Computed values

v2-sregTM predicts that the (100) surface of ZrGaSe (P4/nmm, no. 129) (thickness t = 7.3 Å) has a workfunction of 4.45 eV.
SevenNet-l3i5 (machine-learned potential) predicts that Ta₅Ga₂C₃ (R3̄m, no. 166) has a bulk elastic modulus of 214 GPa.
PBE0-1/3 gives SrZrAs₂O₈ (C2/m, no. 12) a computed band gap of 7.22 eV.
r2SCAN meta-GGA gives the (010) surface of ordered Mg₀.₅Cd₀.₅S (Pmmn, no. 59) (thickness t = 15.9 Å) a specific surface energy of 0.45 J m-2.
HISS gives a neutral zirconium vacancy (7-fold site) in Zr₅AlSn₃ (P6₃/mcm, no. 193) (36-atom supercell) a DOS within ~0.4 eV of E_F of 0.530 states/eV per atom.
DFT (PBEsol) predicts that Sc₄Pt₂PdAg (R3̄m, no. 166) has a DOS within ~0.4 eV of E_F of 0.712 states/eV per atom.
MACE-MPA-0 (machine-learned potential) predicts that Mn₃CoSe₄ (P4̄3m, no. 215) (remark: not the ground state) has a formation energy from the elements of -0.35 eV atom⁻¹.
TM predicts that mercury at the aluminum position (13-fold site) in MnNi₂Al₃ (P4/mmm, no. 123) (1 out of 12) has a DOS within ~0.4 eV of E_F of 0.492 states/eV per atom, a spin polarization P close to the Fermi level of -5.49 %, a net spin magnetisation per cell of 10.25 Bohr magnetons and a maximum site-projected spin moment of 2.676 Bohr magnetons.
MS1 predicts that a neutral Sn vacancy (7-fold site) in Pt3Sn4 (R-3m) (28-atom cell) has a DOS within ~0.4 eV of E_F of 0.340 states/eV per atom.
HSE06 hybrid DFT gives Se substituting for Cl in Na3InCl6 (R-3) (1 in 18) an a of 7.077 angstrom, a length of lattice vector c of 18.02 angstrom, an average bond length at the dopant site (4 nearest neighbors) of 2.966 angstrom and a relative change in mean atomic volume of 1.470 %.
rev-vdW-DF2 gives the (100) surface of Ba₂Cu₄Zn₅ (C2/m, no. 12) (thickness t = 5.1 Å) a DOS within ~0.2 eV of E_F of 0.600 states/eV per atom.
r2SCAN meta-GGA predicts that a neutral Ir-on-Mo antisite in TaMoIr2Co4 (Amm2) (32-atom cell) has a DOS within ~0.4 eV of E_F of 0.681 states/eV per atom, a spin polarization P close to the Fermi level of -20.54 %, a net spin magnetisation per cell of 15.66 Bohr magnetons and a maximum site-projected spin moment of 1.437 Bohr magnetons.